DFT results

MgCdTe2 (space group C2/m), (010) surface, 4.2 Å film
functional: HSE06 hybrid DFT
remark: doubtful: it includes the strain energy of another functional's geometry
surface energy: 0.24 J/m²